Cs₃NdSb₂O₆ in P3̄m1, #164 was studied in r²SCAN shifted to the HSE06 gap, where its refractive index at long wavelengths equals 1.88, its electronic permittivity equals 3.54, its refractive index at 589 nm equals 1.94, its birefringence at long wavelengths equals 0.068, its birefringence at 589 nm equals 0.083 and its Abbe number equals 22.
Zn₂NCl in I4̄2d, #122 was studied in DFT (r2SCAN), where its distance to the next valence band equals 0.00 eV.